DFT results

Within DFT-PBE, the (100) surface of CaNi2As2 in I4/mmm (6.2 Å film) is found to have a density of states within about 0.2 eV of the Fermi energy of 0.575 states/eV per atom.
Within DFT (LDA), the (010) surface of PdNiSi2 in P21/m (6.8 Å film) is found to have a density of states within about 0.2 eV of the Fermi energy of 0.403 states/eV per atom.
The (11-20) surface plane of sudburyite (PdSb) in P6$_3$/mmc, No. 194 (8.2-Å-thick slab) was studied in DFT-PBEsol (remark: doubtful), where its density of states within about 0.2 eV of the Fermi energy equals 0.461 states/eV per atom.
Within RPBE, hcp Gd in P63/mmc (remark: doubtful) is found to have a density of states within about 0.2 eV of the Fermi energy of 0.881 states/eV per atom and a spin polarisation of the electronic states near the Fermi level of -17.05 %.
The (010) surface of HfZrH4 in C2/m (3.5 Å film) was studied in DFT-PBEsol, where its density of states within about 0.2 eV of the Fermi energy equals 0.336 states/eV per atom.
Within DFT-PBE, the (100) surface of WTaSi4 in Cmmm (4.6 Å film) is found to have a density of states within about 0.2 eV of the Fermi energy of 0.869 states/eV per atom.
1T-NiTe$_2$ was studied in DFT-PBE, where its density of states within about 0.2 eV of the Fermi energy equals 0.561 states/eV per atom and its mean Fermi speed equals 5.624 10⁵ m/s.
Within DFT-PBEsol, Al2CoCu in P4/mmm is found to have a density of states within about 0.2 eV of the Fermi energy of 0.483 states/eV per atom and a mean Fermi speed of 4.387 10⁵ m/s.
Within DFT (r2SCAN), a thin (001)-oriented layer of Cu (thickness ≈ 7 Å, Ru substituted for the outermost Cu) is found to have a density of states within about 0.2 eV of the Fermi energy of 1.054 states/eV per atom.
Within DFT-PBE, TaGe2 in P6222 is found to have a density of states within about 0.2 eV of the Fermi energy of 0.360 states/eV per atom.
Within DFT-PBEsol, MnFe$_2$Ni$_3$ in Pmmm, No. 47 is found to have a density of states within about 0.2 eV of the Fermi energy of 1.082 states/eV per atom, a spin polarisation of the electronic states near the Fermi level of 27.59 % and a maximum site-projected spin moment of 2.432 Bohr magnetons.
Within r2SCAN+rVV10, NbWS4 in Cm is found to have a density of states within about 0.2 eV of the Fermi energy of 0.408 states/eV per atom.
the (001) IrGe surface in Pnma, No. 62 (6.3-Å-thick slab) was studied in rev-vdW-DF2 (remark: doubtful: the average over energy may be far from the value at the Fermi level itself, and can even change the other way), where its density of states within about 0.2 eV of the Fermi energy equals 0.477 states/eV per atom.
Within DFT-PBEsol, a (001) film of ZrSb (about 8 Å thick, with Ga for the outermost Sb) is found to have a density of states within about 0.2 eV of the Fermi energy of 0.688 states/eV per atom.
The (001) surface of W2MoSi6 in C2/m (17.9 Å film) was studied in WC, where its density of states within about 0.2 eV of the Fermi energy equals 0.344 states/eV per atom.
HfCoNiSi$_2$ in I-4m2, No. 119 was studied in DFT-PBE, where its density of states within about 0.2 eV of the Fermi energy equals 0.540 states/eV per atom, its spin polarisation of the electronic states near the Fermi level equals 9.26 % and its maximum site-projected spin moment equals 0.527 Bohr magnetons.
the (001) RhNi$_2$Al$_3$ surface in C2/m, No. 12 (6.2-Å-thick slab) was studied in DFT-PBE, where its density of states within about 0.2 eV of the Fermi energy equals 0.456 states/eV per atom.
Within DFT (LDA), an atomically thin sheet of 1T-TaS$_2$ in P-3m1, No. 164 (4-layer) is found to have a density of states within about 0.2 eV of the Fermi energy of 0.466 states/eV per atom.
Within WC+SOC, B1 HfC is found to have a density of states within about 0.2 eV of the Fermi energy of 0.129 states/eV per atom.
NbSiC$_2$ in R3m, No. 160 was studied in DFT-PBE, where its density of states within about 0.2 eV of the Fermi energy equals 0.469 states/eV per atom and its mean Fermi speed equals 3.317 10⁵ m/s.
A thin (001)-oriented layer of MgHg$_2$ (~14 Å thick, indexed on the ordered crystal's axes, outermost Hg replaced by Cd) was studied in DFT (r2SCAN), where its density of states within about 0.2 eV of the Fermi energy equals 0.366 states/eV per atom.
A thin (001)-oriented layer of Mo (thickness ≈ 8 Å, Au substituted for the outermost Mo) was studied in DFT-PBE, where its density of states within about 0.2 eV of the Fermi energy equals 0.961 states/eV per atom.
the (001) rock-salt YBi surface (9.5-Å-thick slab) was studied in WC, where its density of states within about 0.2 eV of the Fermi energy equals 0.146 states/eV per atom.
the (100) AgCuIn$_4$ surface in I422, No. 97 (13.5-Å-thick slab) was studied in AM05 (remark: doubtful), where its density of states within about 0.2 eV of the Fermi energy equals 0.408 states/eV per atom.
Within DFT-PBEsol, the (100) CoNiGeSi surface in P2$_1$, No. 4 (13.7-Å-thick slab) is found to have a density of states within about 0.2 eV of the Fermi energy of 0.458 states/eV per atom.
Within rVV10, PdTaNbSe$_6$ in Cm, No. 8 is found to have a density of states within about 0.2 eV of the Fermi energy of 0.166 states/eV per atom.
Within DFT-PBEsol, TiAl2 in Cmmm is found to have a density of states within about 0.2 eV of the Fermi energy of 0.432 states/eV per atom.
Na$_6$ZnSn$_2$ in C2/m, No. 12 was studied in DFT-PBEsol, where its density of states within about 0.2 eV of the Fermi energy equals 0.115 states/eV per atom.
Within DFT (LDA), the (11-20) Ca$_2$Y$_2$CAs$_2$ surface in P-6m2, No. 187 (6.2-Å-thick slab) is found to have a density of states within about 0.2 eV of the Fermi energy of 0.691 states/eV per atom.
Within DFT-PBEsol, the (111) Co$_3$Pt surface in Pm-3m, No. 221 (4.2-Å-thick slab) is found to have a density of states within about 0.2 eV of the Fermi energy of 1.039 states/eV per atom, a spin polarisation of the electronic states near the Fermi level of -69.20 % and a maximum site-projected spin moment of 1.772 Bohr magnetons.
Within DFT-PBE, Co$_2$PtNi$_2$ in R3m, No. 160 is found to have a density of states within about 0.2 eV of the Fermi energy of 1.211 states/eV per atom, a spin polarisation of the electronic states near the Fermi level of -72.94 % and a maximum site-projected spin moment of 1.736 Bohr magnetons.
Within DFT-PBE, the (100) surface of MnNbO4 in I-4m2 (5.9 Å film) is found to have a density of states within about 0.2 eV of the Fermi energy of 0.142 states/eV per atom and a spin polarisation of the electronic states near the Fermi level of 99.96 %.